Computed values

* surface reaction NbCl5* + SiCl3* ⟶ NbCl4* + SiCl4* on the Si-terminated NbSi2(10-12) slab: r²SCAN+rVV10//rev-vdW-DF2 (remark: the same calculation in rev-vdW-DF2 missed its lab check; the surface itself rearranges; a much lower path may exist; further bonds break past the saddle) Ea relative to separately adsorbed reactants 1.18 eV
* GeSi3 (P-4m2, tetragonal), point defect Be_Si, at the 2g position of the ordered alloy, a site surrounded by 2 Si and 2 Ge atoms at 2.38 Å on average: HSE06 (remark: may be too deep; this method missed its lab check) charge-state transition level (0/-) referenced to the VBM 0.14 eV, charge-state transition level (0/-) under the CBM 0.78 eV, charge-state transition level (-/2-) referenced to the VBM 0.41 eV, charge-state transition level (-/2-) under the CBM 0.51 eV
* gas-phase dissociative electron attachment e⁻ + MnMe(CO)3 → Mn(CO)3⁻ + CH3: r²SCAN-D4//ωB97X-D3(BJ) (remark: not checked against measurements; the double hybrid and the other functionals disagree; a ground state's spin is unsure) thermodynamic threshold (T = 0 K) 0.47 eV
* the reactant complex of the gas-phase oxidative addition Rh(MeCp) + HI → RhH(MeCp)I, triplet: ωB97X-D3(BJ) entropy change from the isolated reactants at 298 K and 1 bar -120.6 J/(mol K), Hirshfeld fragment charge (first reactant) -0.14 e, fragment spin population of reactant 1 1.92
* amorphous InGaZnO4, Ga atom (neighbours O at 1.82, 1.90, 1.93 and 2.16 Å; H at 1.79 Å; nearest metal Zn at 2.99 Å; 1.79 Å from the defect) at an O vacancy holding one H (charge +1; as H on metal; the missing O was bonded to 1 In, 2 Ga and 1 Zn; nearest metals Ga at 1.9 Å, Zn at 2.1 Å, In at 2.3 Å, Ga at 2.5 Å and Ga at 2.9 Å): LAK ΔSCF on r²SCAN geometries (remark: not checked against measurements; a learned potential made the glass; without the cell's charged background, about 0.2 eV higher per unit of positive charge) Ga 2p chemical shift in binding energy, referenced to the average of all Ga sites in the defect-free film 0.21 eV
* polar o-HfO2 with 3.12% of the cations replaced by Mg and 1.56% of the O sites left vacant as compensation, (111) film, -1% epitaxial strain, one Hf31MgO63 SQS supercell: HSE06 on r²SCAN+rVV10 geometries (remark: not checked against measurements) theoretical band gap Eg (counting any defect levels) 5.38 eV
* gaseous GeH2Et2, name: diethylgermane: ωB97X-D3(BJ) Hirshfeld atomic charge of Ge 0.31 e, q_Hirshfeld of each terminal H on the central Ge -0.08 e, Hirshfeld charge per ethyl ligand -0.07 e
* bare Cu(111), ordered monolayer of the thiol C11H22S (R-SH → RS* + ½ H2, R = undec-10-enyl), 4.55 molecules per nm², 1 per cell: BEEF-vdW on rev-vdW-DF2 geometries (remark: this kind of calculation missed its lab check; without the metal adatoms that real thiolates bind; such changes were mostly too negative) work function shift ΔΦ on coating -0.61 eV